A (010) slab of PrSn₂ in Cmmm was studied in DFT-r2SCAN, where its surface formation energy equals 0.52 J/m².

Sr₆BiO₈ in Fm3̄m was studied in DFT-r2SCAN, where its crystallographic density D_x equals 5.33 g cm⁻³, its energy relative to competing phases equals 34 meV per atom, its energy of cohesion equals 5.01 eV per atom and its DOS at E_F equals 0.20 per eV per atom.

Within linear response in r²SCAN, Mg2Zr4O in C2/m is found to have an electron-phonon mass enhancement parameter λ of 0.56.

Ca₃Al₂Sn₂SiO₁₂ in I4₁/acd was studied in Boltzmann equation in r²SCAN, where its fractional contribution of intermode tunnelling to κ_ph at room temperature from the phonon Boltzmann equation in r2SCAN equals 12.28 %, its κ_L anisotropy (max/min) at room temperature from the r²SCAN phonon BTE equals 1.10, its lowest principal lattice thermal conductivity at room temperature from the phonon Boltzmann equation with r2SCAN force constants equals 6.64 W/(m K), its mean fractional phonon linewidth at room temperature from r²SCAN Boltzmann transport calculations equals 1.04 % and its average lattice thermal conductivity at room temperature (r2SCAN) equals 6.85 W/(m K).

BiSe₂ in C2/m was studied in derived from AMSET without the carriers' screening of phonons (r²SCAN's bands fitted to HSE06's, with spin-orbit coupling), and from the phonons' Boltzmann equation (r²SCAN+rVV10), where its peak p-type ZT at 900 K with the lattice thermal conductivity scaled from 300 K equals 1.569.

Within DFT-r2SCAN, AgZn₂GaSe₄ in I4̄ is found to have an enthalpy of formation of -0.68 eV per atom.

Within r²SCAN+U+rVV10, monoclinic Gd₂MoO₆ (remark: the magnetic order is undecided) is found to have a max. atomic moment of 6.84 Bohr magnetons, a magnetic polarization J of 0.00 T and a min(E_non-FM) − E_FM of -2 meV per magnetic atom.

Within DFT-HSE06, Ge₅Te₆ in R3̄ is found to have a volume of 31.4 Å³/atom.

CoIn in P6/mmm was studied in revTPSS, where its crystallographic density D_x equals 8.55 g cm⁻³ and its DOS at E_F equals 0.77 per eV per atom.

Within r²SCAN+rVV10, nevskite (BiSe) in P3̄m1 is found to have a shear modulus of elasticity of 19 GPa and a Young's modulus of 48 GPa.

Within r²SCAN+rVV10, β-ZnP₂ is found to have a crystallographic density D_x of 3.63 g cm⁻³, an energy relative to competing phases of -107 meV per atom and an energy of cohesion of 3.24 eV per atom. Experiment gives it a density of 3.55 g/cm³ (β, monoclinic).

The (111) surface of Co5Ni3 in Cmmm was studied in DFT-r2SCAN, where its surface formation energy equals 2.59 J/m².